First-principles data

## ScAuS2 [P3m1]
GGA-PBEsol results
energy relative to the R3̄m phase: 104.5 meV per atom

## ordered SrSe₀.₅Te₀.₅ [R3m]
TPSSh results
remark: doubtful: it includes the strain energy of another functional's geometry
energy relative to the R3̄m phase: 72.59 meV per atom

## AgAlO₂ [P6₃/mmc]
SCAN+rVV10 results
energy relative to the R3̄m phase: 0.05 meV per atom

## MgHfN2 [Pnma]
r²SCAN results
energy relative to the R3̄m phase: 41.83 meV per atom